Compound	Case	Functional	Remark	Total spin magnetisation in charge state -2 [μB]	Nearest-neighbor distance of the Cu atom, to Si, charge state -2 [Å]	IAO-based partial atomic charge on Cu at total charge -2 [e]	Maximum Hirshfeld spin moment on a single atom (Cu), charge state -2 [μB]
Cu on Si's site near the interface of pseudomorphic Si0.75Ge0.25 on Si(001)	2.0 Å deep on the Si side of interface 1, 4 Si bonds at the site	HSE06 hybrid DFT	one site in one model	1	2.273	0.67	0.20